DFT-HSE06 gives Be2ThB2O7 (space group Pmn21, orthorhombic) a magnetization M of 0.00 μB per atom.